First-principles data

Calculations on tetragonal BaSrInO3Cl (P4/nmm, No. 129) with r2SCAN+rVV10 yield a modulus of elasticity in shear of 43 GPa and a Young's modulus of 110 GPa.
With DFT (r2SCAN), we obtain for Mn4FeCr7N12 (P4mm) a modulus of elasticity in shear of 162 GPa and a Young's modulus of 396 GPa.
With r2SCAN+U, we obtain for rhombohedral Mn11Sb2O14 (R-3m, No. 166) a modulus of elasticity in shear of 28 GPa and a Young's modulus of 69 GPa.
Calculations on tetragonal Mn4Fe3CuAs4 (P4/nmm, No. 129) with DFT (r2SCAN) yield a modulus of elasticity in shear of 50 GPa and a Young's modulus of 127 GPa.